DFT results

r²SCAN+rVV10 and r²SCAN gives Ca4Sb2S in I-42d an average energy of the polar longitudinal-optic modes of 22 meV.
r2SCAN meta-GGA predicts that Ho2O2CN2 in P-3m1 has a square root of the c-axis mean-square displacement (MSD) of Ho at 298 K of 0.067 Å, an rms vibrational amplitude of holmium in a direction perpendicular to c at 298 K of 0.068 Å, a square root of the c-axis mean-square displacement (MSD) of C at 298 K of 0.072 Å, an rms vibrational amplitude of carbon in a direction perpendicular to c at 298 K of 0.088 Å, a square root of the c-axis mean-square displacement (MSD) of O at 298 K of 0.078 Å and an rms vibrational amplitude of oxygen in a direction perpendicular to c at 298 K of 0.077 Å.
r2SCAN meta-GGA predicts that Lu2Pd2Pb in P4/mbm has a pressure shift rate of the highest-frequency vibrational mode of 3.2 cm-1/GPa, a Grüneisen constant of the highest-frequency vibration of 1.79, a minimum mode Grüneisen parameter γ_min (ω ≥ 50 cm-1) of 0.8 and a bulk modulus B of 96 GPa.
r²SCAN+rVV10 gives Hg2CdS3 in Cc a phonon cutoff frequency of 296 1/cm, a phonon band center of 157 1/cm, a Θ_D from the first moment of the phonon DOS of 300 K, a widest gap in the phonon density of states of 69 1/cm, an E_ZPE of 29.1 meV atom⁻¹ and a constant-volume specific heat capacity at 298 K of 0.230 J g⁻¹ K⁻¹.
r2SCAN meta-GGA gives In5CaO8 in F-43m a ħΩ_p of 2.7 eV, an rms electron speed at E_F of 0.64 ×10⁶ m/s, a ħω_ln of 21 meV, a coupling-weighted RMS phonon energy of 25 meV, an electron-phonon coupling constant λ times mean square phonon energy of 600 meV² and a λ-weighted median phonon energy of 24 meV.
r2SCAN meta-GGA predicts that beta-copper(II) orthovanadate (T/K = 600) has a phonon frequency below which 50% of the heat is carried of 59 1/cm and a phonon frequency below which 90% of the heat is carried of 192 1/cm.
r²SCAN+U gives Mn3OF5 in C2/m (T/K = 600) an ω at 50% κ_ph accumulation (100 nm grains) of 77 1/cm and an ω at 90% κ_ph accumulation (100 nm grains) of 200 1/cm.
r2SCAN meta-GGA predicts that germanium triphosphide in R-3m has an rms electron speed at E_F of 0.81 ×10⁶ m/s, a ħω_ln of 18 meV, a coupling-weighted RMS phonon energy of 25 meV, an electron-phonon coupling constant λ times mean square phonon energy of 250 meV², a λ-weighted median phonon energy of 18 meV and an energy of the highest-frequency phonon mode of 54 meV.
r2SCAN meta-GGA gives Ca4HoO10B3 in Cm (remark: signs depend on the cell's orientation) a piezoelectric matrix element d31 (strain-charge form) of 2.4 pC/N, a piezoelectric matrix element d32 (strain-charge form) of 3.4 pC/N, a piezoelectric matrix element d33 (strain-charge form) of -3.6 pC/N and a piezoelectric matrix element d35 (strain-charge form) of -2.6 pC/N.
r²SCAN+rVV10 predicts that MgSrBaP2 in Cmc21 (remark: without LO-TO splitting) has a highest Γ-point phonon frequency of 312 1/cm.
r2SCAN meta-GGA predicts that ThCs2F6 in Immm has a mean force-constant self-term for Cs of 40 N/m, a mean force-constant self-term for Th of 353 N/m and a mean force-constant self-term for F of 77 N/m.
HSE06 + SOC gives Ge2AsS2 in C2/m a S (undoped, τ ∝ 1/DOS, 300 K) of 2 uV/K, a S (undoped, τ ∝ 1/DOS, 600 K) of 4 uV/K and a S (undoped, τ ∝ 1/DOS, 900 K) of 5 uV/K.